{"formula": "Mg6TiO8", "sg": "Fm-3m", "xc": "WC", "remark": "doubtful: it includes the strain energy of another functional's geometry", "ΔE_f [eV per atom]": -2.9}
{"formula": "Co4PdSi5", "sg": "P4/m", "xc": "HSE06 hybrid DFT", "remark": "doubtful", "ΔE_f [eV per atom]": -0.2}
{"formula": "MnS6F2", "sg": "C2/m", "xc": "OFR2", "remark": "doubtful: it includes the strain energy of another functional's geometry", "ΔE_f [eV per atom]": -0.7}
{"formula": "RbCdCl2Br", "sg": "P4/mmm", "xc": "BLYP", "ΔE_f [eV per atom]": -1.6}